First-principles data

* alpha-CuI2O6: r2SCAN+U with independent particles and r2SCAN+U's gap, at long wavelengths long-wave birefringence by independent particles 0.257, long-wave refractive index by independent particles 2.17; vs lab value: refractive index 1.94 (α, single crystal, at 589 nm, middle principal value)
* CdSiP2 (space group No. 122): r2SCAN+rVV10 with independent particles and HSE06's gap, at long wavelengths long-wave birefringence by independent particles 0.044, long-wave refractive index by independent particles 3.03; vs lab value: size of the birefringence 0.05 (chalcopyrite, single crystal, approximate), refractive index 3.414 (at 632.8 nm, in the basal plane, 300 K)
* Mg(N3)2 (space group Fddd): r2SCAN with independent particles and HSE06's gap, at long wavelengths long-wave birefringence by independent particles 0.582, long-wave refractive index by independent particles 1.59
* ecandrewsite (TiZnO3): r2SCAN+rVV10 with independent particles and HSE06's gap, at long wavelengths long-wave birefringence by independent particles 0.148, long-wave refractive index by independent particles 2.20
* GeSi3 (space group No. 115): r2SCAN with independent particles and G0W0's gap, at long wavelengths long-wave birefringence by independent particles 0.004, long-wave refractive index by independent particles 3.35
* ScKGe2O6 (space group No. 15): r2SCAN with independent particles and HSE06's gap, at long wavelengths long-wave birefringence by independent particles 0.049, long-wave refractive index by independent particles 1.76
* VMg2O3 (space group No. 164): r2SCAN+U with independent particles and r2SCAN+U's gap, at long wavelengths long-wave birefringence by independent particles 0.103, long-wave refractive index by independent particles 1.96
* Bi3SbTe6 (space group No. 11): r2SCAN with independent particles and HSE06's gap, at long wavelengths long-wave birefringence by independent particles 0.679, long-wave refractive index by independent particles 4.34